compound  space group  system  method  remark  result
Y3Ni2Zn  P4/mmm, #123  (101) facet, slab thickness = 9.7 Å  r2SCAN  -  surface energy 1.52 J/m2
Hf4SiP  P4/mcc  (101) surface, 4.0 Å film  PBEsol  -  surface energy 2.22 J/m2
SrHN  I4mm  (110) surface, 10.6 Å film  rev-vdW-DF2  -  electron affinity 1.86 eV
TiNb  -  (110) film, about 10 Å thick, with Ta for the outermost Nb  HSE06  -  calculated band gap 0.00 eV
GeSi11  C222  neutral Li interstitial, 24-atom cell, Ge-rich  r2SCAN  -  formation energy 0.38 eV
Ti3S4Se2  P3m1, #156  neutral S vacancy (site 1 of 4), 36-atom supercell  HSE06+D3(BJ)  -  density of states within about 0.4 eV of the Fermi level 0.230 states/eV per atom
Cu2CdSnSTe3  Cm  Se substituting for Te (site 2 of 2), 1 in 12  r2SCAN  -  lattice constant a 8.559 Å; lattice constant b 8.579 Å; lattice constant c 7.306 Å; mean distance from the doped site to its 4 nearest neighbours 2.551 Å; change in volume per atom -1.283 %
L10 NiFe  P4/mmm  Li substituting for Fe, 1 in 16  r2SCAN  -  substitution energy 0.68 eV
LaRu2In2B  P4/mmm, #123  -  HISS  -  density of states within about 0.4 eV of the Fermi level 0.269 states/eV per atom
AgBi3O4Br2  Amm2  (110) surface, 3.9 Å film  HSE12  -  ionization potential 7.13 eV
AuNiBi2  P-3m1, #164  (10-10) facet, slab thickness = 3.8 Å  HSE06  -  calculated band gap 0.00 eV
BaHfV2O8  P-3m1  -  r2SCAN  -  lattice constant a 5.614 Å; lattice constant c 7.292 Å
Ca2AlGeAs  P-1, #2  -  evGW0@r2SCAN  -  calculated widest gap near the Fermi level 0.541 eV; calculated gap between filled and empty levels 0.541 eV
LaAgCuGe2  I-4m2, #119  (100) facet, slab thickness = 8.5 Å  HSE06  -  calculated band gap 0.00 eV
HgZnO2  R-3m, #166  (10-10) facet, slab thickness = 5.5 Å  r2SCAN  -  calculated band gap 0.20 eV
Rh6Sn6SbS5  P1, #1  two widely spaced dopants  r2SCAN  doubtful  interaction energy of the pair (negative for attraction) -0.175 eV
Ba2La4As3N2  I4/mmm  (101) surface, 9.5 Å film  r2SCAN  -  density of states within about 0.2 eV of the Fermi level 0.564 states/eV per atom
LiLaC2N4  P2_1/m, #11  Na-on-Li substitution, substituted fraction x = 1/4  HISS  -  calculated widest gap near the Fermi level 4.761 eV; calculated gap between filled and empty levels 4.761 eV
Pd5CuGa6  Cmmm, #65  (010) facet, slab thickness = 13.0 Å  r2SCAN  -  work function 4.77 eV
Ta5Mo4  I4/mmm  (101) surface, 12.1 Å film  MGGAC  -  calculated band gap 0.00 eV
Ti3Se4  C2/m, #12  (110) facet, slab thickness = 13.3 Å  r2SCAN  -  density of states within about 0.2 eV of the Fermi level 0.712 states/eV per atom
Mg2Ni3B  R-3m, #166  neutral Mg on the Ni site, 24-atom simulation cell, with respect to the elemental phases  PBEsol  -  formation energy 1.47 eV
KHO  P21/c  Na substituting for K, 1 in 24  PBEsol  -  substitution energy 0.27 eV
PdSe6Cl2  P2_1/c, #14  -  HISS  -  calculated widest gap near the Fermi level 2.347 eV; calculated gap between filled and empty levels 2.347 eV
CaCo2BP  I4mm, #107  -  SevenNet-l3i5 (machine-learned potential)  -  formation energy -0.66 eV/atom
SrNiO3  Pm-3m  -  PBEsol  doubtful  density of states within about 0.4 eV of the Fermi level 1.097 states/eV per atom; largest spin moment on one atom 0.343 μB
In7P2As2Sb3  I-4m2  Bi substituting for Sb (site 1 of 2), 1 in 6  HSE06  -  calculated gap between filled and empty levels 0.154 eV
Mo2GaC MAX phase  -  Ge-on-Ga substitution, substituted fraction x = 1/8  r2SCAN+D3(BJ)  -  density of states within about 0.4 eV of the Fermi level 0.535 states/eV per atom
La2Rh4Ge3Si  P-4m2, #115  Ag-on-Rh substitution (site 1 of 3), substituted fraction x = 1/16  HSE06  -  density of states within about 0.4 eV of the Fermi level 0.484 states/eV per atom
K2SnBr4  C2/m, #12  (100) facet, slab thickness = 12.4 Å  HSE06  -  mean distance to the nearest neighbour 3.039 Å; distance between the film's outermost nuclei 10.69 Å; shortest distance between two atoms 2.661 Å
MnTa2S6  C2/m, #12  sheet, 1 monolayer  rVV10  -  cleavage energy 0.43 J/m2
Hf4S5Se3  P3m1, #156  neutral S vacancy (site 1 of 5), 36-atom simulation cell, with respect to the elemental phases  rVV10  -  formation energy 4.20 eV